DFT results

Q: What does GGA-PBE give for Ni2AuSn (Fm-3m)?
A: The formation energy is -0.12 eV per atom.

Task: estimate the GGA-PBEsol result for Zr2AlN MAX phase.
Answer: formation energy -1.23 eV per atom

Task: estimate the GGA-PBEsol result for arsenopyrite FeAsS.
Answer: formation energy -0.60 eV per atom

Q: What does AM05 give for HfTiN2 (C2/m) (remark: doubtful: it includes the strain energy of another functional's geometry)?
A: The formation energy is -1.82 eV per atom.

Q: What does SevenNet-0 (machine-learned potential) give for TaW (P2/m)?
A: The formation energy is -0.16 eV per atom.

Q: What does GGA-PBE give for TeSe5 (P1)?
A: The formation energy is 0.00 eV per atom.

Q: What does r²SCAN give for a 2D form of Pt3Se4Te2 (P3m1) (1-layer) (remark: doubtful: it includes the strain energy of another functional's geometry)?
A: The formation energy is -0.39 eV per atom.

Q: What does GGA-PBE give for CdZnSe2 (R3m)?
A: The formation energy is -0.65 eV per atom.

Q: What does rVV10 give for Ti4PdPt3Sn4 (P-43m) (remark: doubtful: it includes the strain energy of another functional's geometry)?
A: The formation energy is -0.68 eV per atom.

Q: What does PET-MAD-S 1.6 (machine-learned potential) give for Li3TlTe2Se (P4/mmm)?
A: The formation energy is -0.68 eV per atom.

Q: What does GGA-PBE give for a sheet of Ta2SeS3 (remark: doubtful: it includes the strain energy of another functional's geometry)?
A: The formation energy is -1.00 eV per atom.

Q: What does GGA-PBE give for PbSnTe2 (R-3m)?
A: The formation energy is -0.34 eV per atom.

Q: What does GGA-PBE give for Al4As2PSb (Cm)?
A: The formation energy is -0.40 eV per atom.

Task: estimate the GGA-PBEsol result for Al4As3P (P-43m).
Answer: formation energy -0.46 eV per atom

Task: estimate the SevenNet-l3i5+D3(BJ) (machine-learned potential) result for ZnZrO3 (R3c).
Answer: formation energy -2.54 eV per atom

Q: What does revPBE+D3(BJ) give for InAlS3 (Cm) (remark: doubtful: it includes the strain energy of another functional's geometry)?
A: The formation energy is -0.92 eV per atom.